First-principles data

[r2SCAN-L] tetragonal MgZr2Sn (I4/mmm): E_form = -0.3 eV atom⁻¹